Me2O adsorbed on α-cristobalite SiO2(101) with 4.9 single silanols per nm² (molecularly adsorbed at 0.61 per nm²) was studied in rev-vdW-DF2//r2SCAN+rVV10 (remark: the same calculation in r2SCAN+rVV10 missed its lab check), where its electronic adsorption energy ΔE_ads, exothermic negative equals -0.62 eV.

Within HSE06-D3//r2SCAN+rVV10, TiCl4 precursor or reactant on an unpassivated monoclinic HfO2(-111) surface (molecularly adsorbed at 0.76 per nm²) (remark: not checked against measurements) is found to have an electronic adsorption energy ΔE_ads, exothermic negative of -3.38 eV.

Within HSE06-D3//r2SCAN+rVV10, Si(OEt)4 adsorbed on Si(100)-(2×1), with one F on each dimer atom (molecularly adsorbed at 0.85 per nm²) (remark: not checked against measurements; at best metastable, as a reacted form is lower in r2SCAN+rVV10) is found to have an electronic adsorption energy ΔE_ads, exothermic negative of -0.50 eV.

MoBr4 adsorbed on Mo(110) already carrying 14.3 Zn adatoms per square nanometre (supercell area of 1.12 nm²) was studied in r2SCAN+rVV10//rev-vdW-DF2 (remark: the same calculation in rev-vdW-DF2 missed its lab check on clean surfaces), where its adsorbate binding energy (negative = attractive) equals -3.15 eV.

SiH3Cl on hydroxylated α-Al2O3(0001) with 15.3 bridging OH per nm² (molecularly adsorbed at 0.73 per nm²) was studied in HSE06-D3//r2SCAN+rVV10 (remark: not checked against measurements), where its electronic adsorption energy ΔE_ads, exothermic negative equals -0.54 eV.